Calculated properties

Crystal  Space group  System  Theory  Remark  Result
Ba<sub>3</sub>SrFe<sub>2</sub>O<sub>9</sub>  P-3m1  -  DFT (r2SCAN)  doubtful  hole mass (harmonic mean over directions) 2.042 m_e
Na<sub>2</sub>CdZnF<sub>6</sub>  Fm-3m  -  hybrid DFT (HSE06)  doubtful  hole mass (harmonic mean over directions) 0.988 m_e
C3H3IO2  Cmce  at 2 GPa  r2SCAN+D3(BJ)  -  hole mass (harmonic mean over directions) 2.267 m_e
Ga<sub>6</sub>AlP<sub>3</sub>As<sub>4</sub>  Imm2  -  DFT (r2SCAN)  -  hole mass (harmonic mean over directions) 0.190 m_e
Al3GaO4  C2  -  DFT (PBEsol)  -  hole mass (harmonic mean over directions) 1.056 m_e; median energy of the optical transitions 6.466 eV
C10H4N2S2  P-1  -  rVV10  -  hole mass (harmonic mean over directions) 1.743 m_e
C<sub>4</sub>Br<sub>4</sub>S<sub>3</sub>  P-1  at 3 GPa  rVV10  -  hole mass (harmonic mean over directions) 2.211 m_e
C10H10O4Se2  P-1  -  MVS  -  hole mass (harmonic mean over directions) 1.499 m_e
Cu<sub>2</sub>InGaO<sub>4</sub>  P-6m2  -  DFT-LDA  doubtful  hole mass (harmonic mean over directions) 2.841 m_e
C<sub>2</sub>H<sub>7</sub>N<sub>3</sub>O<sub>2</sub>  P-1  -  DFT-LDA  -  hole mass (harmonic mean over directions) 3.389 m_e
In<sub>2</sub>Al<sub>2</sub>STe<sub>3</sub>  P3m1  +1% biaxial strain in the (0001) plane  rev-vdW-DF2  -  hole mass (harmonic mean over directions) 0.149 m_e; energy relative to the unstrained cell 1.392 meV/atom; mean in-plane stress, positive in tension 0.717 GPa
Cd<sub>3</sub>MgSe<sub>4</sub>  R3m  -  rVV10  -  hole mass (harmonic mean over directions) 0.189 m_e